adsorbed cyclo[C(CH3)(SiH2)CHCHCHCH] → adsorbed methylcyclopentadienyl + adsorbed SiH2 on HfSi(210), Si-terminated, axes b < c < a by harmonic transition-state theory on RPBE//rev-vdW-DF2 -> log₁₀ of the forward rate constant k_f (s⁻¹) at 200 °C 13.0, log₁₀ of the forward rate constant k_f (s⁻¹) at 300 °C 13.1, log₁₀ of the forward rate constant k_f (s⁻¹) at 400 °C 13.1, log10 of the reverse rate constant in s⁻¹ at 300 °C, per site at unit coverages 3.1
the reaction Ni(CH2CHCH2)(Cp)* → Ni(CH2CCH2)(Cp)* + H* on Si-terminated NiSi2(111) precovered with 2.6 N(CH3)2 per nm², 1.15 nm² cell by r2SCAN+rVV10//rev-vdW-DF2 (remark: the same calculation in rev-vdW-DF2 missed its lab check on clean surfaces' barriers) -> activation energy (E_a) relative to the adsorbed reactant state 1.88 eV, transition-state level on the energy profile, with the gas-phase reactant as zero 0.43 eV
oxidation by H2O2(aq) combined with F⁻ of the germanium-silicon bond in the GeH(SiH3)2-SiH3 cluster used to model SiGe, 3 additional explicit waters, 1 M preassociated etchant, alternative (not the lowest) path, multistep oxidation by LC-ωPBE-D3(BJ)/SMD//B3LYP-D4 (remark: this method missed its lab check; rough, as a constrained structure stands in for a saddle; ωB97M-V's barriers for Ge and SiGe are far above those from measured etch rates) -> ΔG‡ at 25 °C (maximum rise in G from the reactants or any prior minimum) 133.3 kJ mol⁻¹
the reaction Al(acac)I2* → AlI2* + acac* on Al/Cu-terminated η2-CuAl(001) (axes b < c < a), acac: acetylacetonate by r2SCAN+rVV10//rev-vdW-DF2 (remark: the same calculation in rev-vdW-DF2 missed its lab check) -> activation energy (E_a) relative to the adsorbed reactant state 0.92 eV, transition-state level on the energy profile, with the gas-phase reactant as zero -1.60 eV
surface step Ir(acac)3* → Ir(acac)2* + acac* on a slab of Ir(111) carrying 3.7 preadsorbed CH3 per nm², 1.61 nm² cell, acac: acetylacetonate by harmonic transition-state theory on rev-vdW-DF2 (remark: this method missed its lab check on clean surfaces' barriers; DFT didn't follow the whole path; may be too fast, as any rise to the separated fragments isn't counted) -> log₁₀ of the forward rate constant k_f (s⁻¹) at 200 °C -1.9, log₁₀ of the forward rate constant k_f (s⁻¹) at 300 °C 0.8, log₁₀ of the forward rate constant k_f (s⁻¹) at 400 °C 2.7
rutile TiO2, clean (110) surface, ordered monolayer of the sulfonic acid C4H10O3S (R-SO3H → RSO3* + H*, R = butyl, H* on a surface anion), Γ = 2.61 molecules nm⁻², 1/cell by optB88-vdW on rev-vdW-DF2 geometries (remark: not checked against measurements; sensitive to the slab's thickness) -> reaction energy per molecule relative to the uncoated surface and gas-phase molecules (negative = favorable) -2.76 eV
dissociation of [La(C4H5O6)(H2O)8]²⁺ into [La(C4H4O6)(H2O)7]⁺, H2O and H⁺ in water, ligand, in any protonation state: L-tartrate by PBE0-D3(BJ)/SMD//B3LYP-D4 with 12 explicit outer waters (remark: the same calculation in ωB97M-V/SMD missed its lab check; the method's mean absolute error on like measurements is 2.2 log units) -> pKa value at 25 °C 0.4
Ga(CH3CH)(C2H5)2 + NH3 abstraction channel of the gas-phase Ga(C2H5)3 + NH2 reaction by transition-state theory with Eckart tunneling on r2SCAN-D4//ωB97X-D3(BJ) (remark: overstated, as the saddle lies below the reactants) -> decadic logarithm of the reaction rate constant in cm³ per molecule per second at 100 °C in the high-pressure limit -9.4, decadic logarithm of the reaction rate constant in cm³ per molecule per second at 200 °C in the high-pressure limit -9.9, decadic logarithm of the reaction rate constant in cm³ per molecule per second at 300 °C in the high-pressure limit -10.4, decadic logarithm of the reaction rate constant in cm³ per molecule per second at 400 °C in the high-pressure limit -10.7
a-In–Ga–Zn–O with cation ratio In:Ga:Zn = 1:3:2, O atom (bonded to 3 Ga; 2.71 Å from the defect) at an O vacancy with one H 3.9 Å away (charge -1; as H on metal; the missing O was bonded to 2 Ga and 1 Zn; the metals nearest to the vacant site are Zn at 1.2 Å, Ga at 1.8 Å, Ga at 2.2 Å, Zn at 3.1 Å and Zn at 3.6 Å) by HSE06 on r2SCAN geometries (remark: such values missed their lab check; a learned potential made the glass; metals trap two of the electrons, and in HSE06 such forms are almost never as stable as charge +1; includes a lasting rearrangement of the glass) -> electric quadrupole coupling constant C_Q of the O-17 nucleus 5.79 MHz
a-In–Ga–Zn–O with cation ratio In:Ga:Zn = 1:2:1, Ga atom (bonded to 4 O; 3.16 Å from the defect) at an O vacancy (charge +2; the missing O was bonded to 1 In and 2 Ga; nearest metals In at 2.4 Å, Ga at 2.4 Å, Zn at 2.7 Å, Zn at 2.8 Å and Zn at 3.0 Å) by r²SCAN (remark: such values missed their lab check; a learned potential made the glass; the sign means little, as η is near 1) -> ⁷¹Ga NMR quadrupolar coupling parameter C_Q -10.3 MHz, electric-field-gradient (EFG) asymmetry η 0.97
aqueous cleavage of the Si-H bond of Si(OH)-H on an edge of a ten-atom cage cut from silicon and capped with H, as on a (100) face (a cluster model of silicon) by water (helped by NH3), 3 additional explicit water molecules, 1 M etchant, associative pathway, not the lowest path found by ωB97M-V/C-PCM//B3LYP-D4 (remark: this method missed its lab check) -> ΔG‡ at 25 °C (maximum rise in G from the reactants or any prior minimum) 80.4 kJ mol⁻¹
hafnium zirconate (space group P2_1), Zn_Hf center, alloy with an ordered atomic arrangement by r²SCAN -> d_NN(Zn–O) at q = +2 1.94 Å, Zn off-site displacement, q = +2 0.47 Å